DFT results

alpha-quartz silicon(IV) oxide, P dopant on a Si site (P_Si), total magnetic moment 1 μB for q = 0 and 0 μB for q = -1, metastable configuration at q = -1 by r2SCAN (remark: one charge is never the lowest (negative U); this method missed its lab check) => transition level above valence band (0/-1) 4.80 eV, transition level below conduction band (0/-1) 1.81 eV
ordered GeSe0.75S0.25 (P-1), F interstitial defect (F_i), alloy with ordered site occupancies by DD-RSH-CAM (remark: a lower state may be missing; this method missed its lab check) => transition level above valence band (+1/-1) 0.98 eV, transition level below conduction band (+1/-1) 0.45 eV
rutile germanium(IV) oxide (P42/mnm), Y dopant on a Ge site (Y_Ge), charge-state-specific ground-state geometry by HSE06 (remark: not checked against measurements) => transition level above valence band (+1/0) 0.11 eV, pressure coefficient of the transition level's height above the valence band (+1/0) -5 meV/GPa, pressure coefficient of the transition level's depth below the conduction band (+1/0) 58 meV/GPa
c-elemental silicon, H interstitial defect (H_i), total magnetic moment 1 μB for q = 0 and 0 μB for q = -1, metastable configuration at q = 0 by DD-r2SCAN (remark: one charge is never the lowest (negative U)) => transition level above valence band (0/-1) 0.50 eV, transition level below conduction band (0/-1) 0.64 eV [experimental value: Si (Fd-3m): defect level above the valence band 0.48 eV (for H, acceptor level (0/-), interstitial atomic hydrogen), defect level below the conduction band 0.65 eV (for H, acceptor level, H at bond-centre (0) to tetrahedral interstitial (-), proton-implanted)]
m-hafnium(IV) oxide, Re dopant on a Hf site (Re_Hf) by HSE06 (remark: spin-orbit coupling matters here, and is left out; less sure for a partly filled d or f shell; the host's gap may be too narrow) => transition level above valence band (+3/+2) 1.18 eV, transition level below conduction band (+3/+2) 4.51 eV, transition level above valence band (+2/+1) 1.87 eV, transition level below conduction band (+2/+1) 3.82 eV, transition level above valence band (+1/0) 2.96 eV, transition level below conduction band (+1/0) 2.72 eV
free-standing 2H-WS2 monolayer containing Co_W beside V_S by r2SCAN+rVV10 (remark: such values missed their lab check) => transition level above valence band (+1/0) 0.28 eV, transition level below conduction band (+1/0) 1.69 eV, transition level relative to the vacuum level (+1/0) -5.67 eV, transition level above valence band (0/-1) 1.34 eV, transition level below conduction band (0/-1) 0.63 eV, transition level relative to the vacuum level (0/-1) -4.61 eV
extra Cu atom in densified amorphous SiO2, averaged over the lowest-energy site in each cell by DD-PBE0 on r2SCAN geometries (remark: not checked against measurements; the glass is a bond-switching model) => transition level above valence band (+2/+1) 3.23 eV, transition level above valence band (+1/-1) 6.92 eV
alpha-Al2O3 (R-3c), Si on Al's site next to a vacancy of O, in its lowest form at each charge by HSE06 (remark: not checked against measurements) => transition level above valence band (-1/-2) 6.91 eV, pressure coefficient of the transition level's height above the valence band (-1/-2) 33 meV/GPa, pressure coefficient of the transition level's depth below the conduction band (-1/-2) 18 meV/GPa
4H-SiC (P63mc), Co on Si's site, in its lowest form at each charge by HSEsol (remark: the spin is unsure; not checked against measurements) => transition level above valence band (0/-1) 1.34 eV, pressure coefficient of the transition level's height above the valence band (0/-1) 16 meV/GPa, pressure coefficient of the transition level's depth below the conduction band (0/-1) -14 meV/GPa
monoclinic gallium sesquioxide, Au dopant on a Ga site (Au_Ga), charge-state-specific ground-state geometry by DD-r2SCAN (remark: not checked against measurements) => transition level above valence band (+1/0) 2.67 eV, pressure coefficient of the transition level's height above the valence band (+1/0) 17 meV/GPa, pressure coefficient of the transition level's depth below the conduction band (+1/0) 28 meV/GPa
α-aluminium trifluoride, Si interstitial defect (Si_i) by r2SCAN with HSE06 band edges (remark: a lower state may be missing; the host's gap may be too narrow) => transition level above valence band (0/-1) 8.63 eV, transition level below conduction band (0/-1) 1.89 eV, transition level above valence band (-1/-2) 9.55 eV, transition level below conduction band (-1/-2) 0.97 eV
zinc-blende aluminium arsenide (F-43m), Ba dopant on an Al site (Ba_Al) by DD-RSH-CAM (remark: not converged with the cell's size; this method missed its lab check) => transition level above valence band (+1/0) 0.81 eV, transition level below conduction band (+1/0) 1.42 eV
rhombohedral yttrium oxide fluoride (R-3m), C interstitial defect (C_i) by r2SCAN with HSE06 band edges (remark: a lower state may be missing; the host's gap may be too narrow) => transition level above valence band (+2/+1) 3.08 eV, transition level below conduction band (+2/+1) 3.56 eV, transition level above valence band (+1/0) 3.97 eV, transition level below conduction band (+1/0) 2.67 eV
β-trisilicon tetranitride, Sb dopant on a Si site (Sb_Si) by DD-RSH-CAM (remark: a charge may not be stable; an unsure finite-size correction; the carriers may be the host's own; this method missed its lab check) => transition level above valence band (-3/-5) 6.60 eV, transition level below conduction band (-3/-5) 0.28 eV
HfZrO4 (Pc), C on O's site next to F on O's site, an ordered alloy, in its lowest form at each charge by HSE06 (remark: not checked against measurements) => transition level above valence band (-1/-2) 5.53 eV, pressure coefficient of the transition level's height above the valence band (-1/-2) 19 meV/GPa, pressure coefficient of the transition level's depth below the conduction band (-1/-2) -8 meV/GPa
Pb2ZrTiO6 (R3m), Hf on Pb's site, on the 3a site with 9 O neighbours at a mean 2.77 Å by HSE06 (remark: a lower state may be missing; spin-orbit coupling matters here, and is left out; less sure for a partly filled d or f shell; the host's gap is unsure) => transition level above valence band (+2/+1) 3.05 eV, transition level below conduction band (+2/+1) 0.88 eV